Computed values

formula, symmetry, system, method, calculated minimum direct band gap [eV]
cubic CsPbCl3, Pm-3m, -1% biaxial strain in the (001) plane, GW (G₀W₀@LDA), 3.014
CsSnF₃ (cesium trifluorostannate), "R3c, no. 161", constrained to the CsPbF₃ lattice, HSE06@PBE, 4.370
Nb₂MoO₈, "Cmm2, no. 35", +2% (001) biaxial strain, SCAN, 2.001
scheelite-type BaWO4, I41/a, started as I41/a, r2SCAN50, 9.549
Li₂TlAsI₆, "R3̄, no. 148", -, PBE0, 3.329
MgZnBi₄Se₈, "R3m, no. 160", constrained to the MgZnIn₄Se₈ lattice, r2SCAN50, 2.270
C₂N₂ (ethanedinitrile), "Pbca, no. 61", -, HSE06+D3, 6.258
double perovskite Sr2AlTaO6, Fm-3m, -, RS-DDH, 5.774